Computed values

With r2SCAN meta-GGA, we obtain for a film of Tc3Zr on amorphous HfSiO4 (remark: a learned potential made the glass; this method failed a lab check: effective work function on HfO₂) an effective work function of the metal on the dielectric of 4.239 eV.